With r²SCAN, we obtain for Au substituting for Ta (site 1 of 2) in Ta4SrO11 [#182] (1 in 8) a substitution energy of 12.44 eV. Calculations on ZnCd3Mg2Se6 [#8] with r²SCAN+D4 yield a calculated widest gap near the Fermi level of 1.813 eV and a calculated gap between filled and empty levels of 1.813 eV. When undoped Ta2SrO6 (phase not stated) is measured, the band gap is 4.4 eV (powder). With HSE, we obtain for a neutral Sr interstitial in Ta2SrO6 [#123] (36-atom cell) a calculated widest gap near the Fermi level of 3.762 eV, a calculated gap between filled and empty levels of 0.000 eV, a net spin moment of the cell of 0.000 μB and a largest spin moment on one atom of 0.000 μB. Calculations on PbFrF3 [#161] with SCAN yield a calculated widest gap near the Fermi level of 3.693 eV and a calculated gap between filled and empty levels of 3.693 eV. Calculations on a (11-20) film of KZnP (about 8 Å thick, with Na for the outermost K) with HSE yield a calculated band gap of 2.22 eV. With r²SCAN, we obtain for the (110) surface of Rb3As2 [C2/c] (18.9 Å film) a surface energy of 0.23 J/m2. With r²SCAN, we obtain for Sc substituting for Nb in eta-Cr3Nb3C (1 in 12) a lattice constant a of 11.52 Å, a mean distance from the doped site to its 2 nearest neighbours of 2.221 Å and a change in volume per atom of 0.541 %. Calculations on SnPb2Mg2S5(11-20) surface [#166] (3.9 Å film) with GGA-PBEsol yield an ionization potential of 5.24 eV.